According to r2SCAN meta-GGA, LaPtNiSn (R3m) has a resistivity times mean free path, ρλ (in the basal plane) of 11.03 10⁻¹⁶ Ω m² and a resistivity times mean free path, ρλ (along c) of 29.12 10⁻¹⁶ Ω m².